Computed values

1. Ni₄CaSb₂ (P4₂/mnm, No. 136), Hᵢ⁰, 28-atom supercell, referenced to the pure elements: HSE06 hybrid DFT (remark: doubtful: it includes the strain energy of another functional's geometry) formation energy -0.44 eV
2. VZr₂Si₂ (P4/mbm, No. 127), (100) face, 13.3 Å slab: r2SCAN meta-GGA work function 3.63 eV
3. BaPd2Au4 (I4/mmm), neutral Ba vacancy, 28-atom cell: DFT (PBEsol) (remark: doubtful) density of states within about 0.4 eV of the Fermi level 0.488 states/eV per atom
4. Ti2TaMo2 (R-3m): SCAN+rVV10 density of states within about 0.2 eV of the Fermi level 1.109 states/eV per atom
5. BaCu2Sb2Se6 (P-1): SCAN0 theoretical widest gap near the Fermi level 1.978 eV, theoretical gap between filled and empty levels 1.978 eV
6. BaSrCdPBi (Cmc2₁, No. 36): PET-OMat-S (machine-learned potential) shear modulus (Hill average) 19.65 GPa, Young's modulus (Hill average) 49.34 GPa, Poisson's ratio (Hill average) 0.256, longitudinal speed of sound in a polycrystal 3.231 km/s, transverse speed of sound in a polycrystal 1.851 km/s, elastic Debye temperature 190.0 K
7. inverse perovskite Ba₃SiO, Cuᵢ⁰, 40-atom supercell, referenced to the pure elements: SevenNet-l3i5 (machine-learned potential) (remark: doubtful: it relaxed to a cell whose proportions differ from the given one's by over 8%) formation energy 0.54 eV
8. AlIn₂As₃ (P2₁, No. 4), Fe_Al, 1 of 4 replaced: evGW0@r²SCAN theoretical widest gap near the Fermi level 1.027 eV, theoretical gap between filled and empty levels 1.027 eV
9. ordered Mg₀.₄Cd₀.₄Hg₀.₂S (Cm, No. 8), (010) face, 8.2 Å slab: rSCAN electron affinity 4.03 eV
10. Ir₅Mg₂B₂Ge (P4/mbm, No. 127), Sn_Ge, 1 of 4 replaced: r2SCAN meta-GGA density of states within about 0.4 eV of the Fermi level 0.150 states/eV per atom
11. Co₂NiGe₂ (Pmma, No. 51), As_Ge (9-fold site), 1 of 12 replaced: r²SCAN+SOC substitution energy 0.12 eV
12. Pb₂Zr₆O (P4/mnc, No. 128): DFT-LDA density of states within about 0.4 eV of the Fermi level 0.738 states/eV per atom
13. ZnRhY₆ (C2/m, No. 12), Ga_Zn, 1 of 4 replaced: r2SCAN meta-GGA substitution energy -0.48 eV
14. Lu₂Ba₃O₆ (I4/mmm, No. 139), (101) face, 8.4 Å slab: r2SCAN meta-GGA surface energy 0.76 J/m²
15. CoIrZr₂ (P4/mmm, No. 123), Sc_Zr, 1 of 16 replaced: DFT (PBEsol) (remark: not the ground state) substitution energy -0.38 eV
16. AlYO₃ perovskite, (001) face, 10.3 Å slab: HSE06 hybrid DFT theoretical band gap 5.06 eV